Simulation summary

Formula	System	Functional	Remark	Quadrupole coupling C_Q of ¹⁷O [MHz]
underdense amorphous InGaZnO4 of density 5.24 g/cm³	O atom (bonded to 2 Ga and 1 Zn; 3.05 Å from the defect) at an O vacancy (charge 0; the missing O was bonded to 1 In, 1 Ga and 1 Zn; nearest metals Zn at 1.7 Å, In at 1.7 Å, Ga at 2.8 Å, In at 3.1 Å and Ga at 3.3 Å)	LAK on r2SCAN geometries	such values missed their lab check; a learned potential made the glass	4.66